Simulation summary

With DFT-r2SCAN, we obtain for rhombohedral Bi$_{2}$PbSnO$_{6}$ (R3) a V/N of 15.7 Å³ per atom.
With DFT-HSE06, we obtain for K2HfZrO6 (Cm) a V/N of 14.4 Å³ per atom.
With DFT-HSE06, we obtain for pyrite-type SiN$_{2}$ a V/N of 7.2 Å³ per atom.
With DFT-r2SCAN, we obtain for tetragonal TiV$_{3}$Mo$_{8}$ (P-4m2) a V/N of 16.4 Å³ per atom.
With DFT-HSE06, we obtain for Al2Te3 (I41md) a V/N of 35.8 Å³ per atom.
With DFT-PBEsol, we obtain for monoclinic MgCd$_{3}$Zn$_{2}$Te$_{2}$S$_{4}$ (Cm) a V/N of 25.2 Å³ per atom.
With DFT-PBEsol, we obtain for HfZrTiNi4As4 (Pm) a V/N of 15.1 Å³ per atom.
With PET-MAD-S 1.6 (machine-learned potential), we obtain for hexagonal Zr$_{2}$Zn$_{2}$GaAl (P-6m2) a V/N of 17.3 Å³ per atom.
With DFT-PBEsol, we obtain for SrAuAs (I41md) a V/N of 24.4 Å³ per atom.
Calculations on trigonal ZrW$_{2}$Mo$_{3}$N$_{6}$ (P312) with MACE-MPA-0 (machine-learned potential) yield a V/N of 10.4 Å³ per atom.
Calculations on monoclinic Pb$_{4}$Sn$_{4}$Te$_{5}$Se$_{3}$ (Cm) with r2SCAN+rVV10 yield a V/N of 31.2 Å³ per atom.
Calculations on monoclinic Ta$_{2}$W$_{4}$GaB$_{7}$ (C2) with PET-OMAD-S (machine-learned potential) yield a V/N of 10.5 Å³ per atom.
Calculations on TiNi8 (I4/mmm) with EAM (force field) yield a V/N of 11.4 Å³ per atom.
With DFT-r2SCAN, we obtain for Nb2Si (I4/mcm) a V/N of 16.3 Å³ per atom.
Calculations on Ti5Ni3 (P4/mmm) with SevenNet-0 (machine-learned potential) yield a V/N of 14.1 Å³ per atom.
Calculations on Ga4PBi3 (P-43m) with PBEsol+D3(BJ) yield a V/N of 27.5 Å³ per atom.
Calculations on Hg4ZnSe2Te3 (Imm2) with DFT-PBEsol yield a V/N of 30.8 Å³ per atom.
With PET-OMat-S (machine-learned potential), we obtain for hexagonal RbZnP (P6$_{3}$/mmc) a V/N of 27.0 Å³ per atom.
With EAM (force field), we obtain for tetragonal Ti$_{3}$Mo$_{2}$Pt (P4/mmm) a V/N of 16.4 Å³ per atom.
Calculations on tetragonal Hf$_{2}$Ti$_{3}$CN$_{4}$ (I4mm) with DFT-r2SCAN yield a V/N of 10.6 Å³ per atom.
With DFT-PBEsol, we obtain for tetragonal ScFe$_{4}$As$_{2}$ (P4$_{2}$/mnm) a V/N of 12.8 Å³ per atom.
Calculations on monoclinic Fe$_{6}$Sn (C2/m) with DFT-PBEsol yield a V/N of 12.3 Å³ per atom.
Calculations on Ti4AlN2O (Amm2) with DFT-PBEsol yield a V/N of 11.2 Å³ per atom.
With DFT-HSE06, we obtain for tetragonal Sr$_{2}$PoS (P4/mmm) a V/N of 34.2 Å³ per atom.